1. (2×2)-O_hcp/Ru(0001) at θ_O = 0.25, Zn atom (in C2H5Zn; bonded to C, and to 3 Ru of the surface) of reacted ZnEt2 (split into C2H5Zn (on Ru) and C2H5 (on Ru)), coverage 0.57 per nm²: PBEsol ΔSCF on r2SCAN+rVV10 geometries (remark: its lab check passed, but had no case like this; its calibration, in a metal, may not carry over; other products may be lower) core-level Zn 2p3/2 binding energy (from the Fermi level, calibrated to one measured line) 1021.11 eV
2. In2O3 (Ia-3) with B on 3.12% of the In sites (9.5×10²⁰ cm⁻³), periodic array of neutral dopants, site beside 6 O, at the undoped r2SCAN lattice, site symmetry 1, no spin-orbit coupling: TASK on r2SCAN geometries (remark: not checked against measurements; another form is close in energy, and other methods may prefer it) computed mean energy of the impurity band in the gap (above the valence band edge) 0.23 eV, computed bottom of the impurity band in the gap (above the valence band edge) 0.07 eV, computed top of the impurity band in the gap (above the valence band edge) 0.38 eV, filling of the impurity band in the gap 100 %, share on B of the impurity band in the gap 0.0 %, share on B's neighbors of the impurity band in the gap 51 %
3. aqueous cleavage of the Sc-N bond of ScF2(H2O)-NHSc(OH)2(H2O) (a cluster model of ScN) by H2O2 (keeping its O-O bond), 3 further explicit waters, etchant at 1 mol/L, a path on which the metal first binds the new group: r2SCAN-D4/SMD//B3LYP-D4 (remark: this method missed its lab check; the change with temperature is unreliable; the metal has fewer neighbors than in many solids, so may react far more easily than its film; the metal may hold too few waters; ωB97M-V's barriers on metals are below measured ones; forms with a further bridge, which can be much lower, were left out) log10 of the Eyring rate per bond in s⁻¹ (80 °C, 1 mol/L of etchant) 7.7
4. second transition state in the aqueous cleavage of the Si-N bond of Si(NHSiH3)2(NH2)-NH2 (a cluster model of silicon nitride) by F⁻ with NH4⁺, 3 further explicit waters, etchant at 1 mol/L, its parts already together, associative path; at this point: Si-N breaks: B3LYP-D4/C-PCM Si-N distance (bond to the leaving group) 2.730 Å, magnitude of the imaginary frequency 93 cm-1
5. (110) surface of germanium with every outermost atom terminated by a single hydrogen atom, etch step F2(g) → F (on a further Ge) + F (on a further H), with the surface's Ge-Ge and Ge-H parted, which frees HF, with the surface's Ge-Ge formed (the first reaction of F2 near the Ge-Ge back bond of (*Ge)(*GeH)GeF2; once the site has reacted with 1 HF), 1.36 nm² cell: transition-state theory on RPBE//r2SCAN+rVV10 (remark: r2SCAN+rVV10 missed its lab check on barriers; another bond may react more easily; the saddle may be that of another motion) log10 of the rate of crossing the barrier in s⁻¹ (from the gas at 1 Torr, per free site, 25 °C) 3.2, log10 of the rate of crossing the barrier in s⁻¹ (from the gas at 1 Torr, per free site, 250 °C) 3.6, log10 of the rate of crossing the barrier in s⁻¹ (from the gas at 1 Torr, per free site, 600 °C) 3.9
6. hexagonal La2O3, vacancy on the O sublattice complexed with F incorporated on the O sublattice, charge -3, spin 1, on the O site with 6 La at a mean 2.73 Å and the O site with 4 La at a mean 2.39 Å, about C1 symmetry, nucleus: La with 5 O at 2.35 to 3.01 Å and 1 F at 2.91 Å, with the most spin: r2SCAN on HSE06 geometries (remark: hardly checked against measurements for such a metal; the ground state is unsure; the orbital term is left out, and may be large; the isotropic part lacks core polarization) isotropic ¹³⁹La hyperfine coupling a 104 MHz, axial ¹³⁹La hyperfine coupling b (A∥ = a + 2b) -4.04 MHz
7. interstitial O near the Si(111)/SiO2 interface, 0.6 Å into the Si from interface 1, bonded to 2 Si at charge 0, bonded to 2 Si at charge -2: DFT-HSE06 (remark: one site in one model; shallow levels aren't counted) stable charge across the gap of Si 0.00 e
8. reaction Ti(CH3)Cl3* → Ti(CH2)Cl3* + H* on Al-terminated γ-TiAl(110) precovered with 6.6 C2H5 per nm², 1.37 nm² cell: rev-vdW-DF2 (remark: this method missed its lab check on clean surfaces' barriers; the surface itself rearranges; the layer rearranges into a higher form than its reference, and a lower one may exist; may include a further rebuilding of the surface) energy of the transition state relative to the gas-phase reactant 2.28 eV